Computed values

[PBE0-D3(BJ)] gas-phase reaction Ir(tfac)3 → Ir(tfac)2 + tfac, tfac: trifluoroacetylacetonato: Ir-O distance to the leaving ligand in the reactant = 1.998 Å, total Wiberg-Mayer bond order to the leaving ligand = 0.89, Bader charge on the leaving ligand in the reactant = -0.56 e, electronic dissociation energy to unrelaxed fragments = 559 kJ/mol
[PBE0-D3(BJ)] gas-phase reaction Ir(thd)3 → Ir(thd)2 + thd, thd: 2,2,6,6-tetramethyl-3,5-heptanedionato: Ir-O distance to the leaving ligand in the reactant = 1.994 Å, total Wiberg-Mayer bond order to the leaving ligand = 0.89, Bader charge on the leaving ligand in the reactant = -0.56 e, electronic dissociation energy to unrelaxed fragments = 576 kJ/mol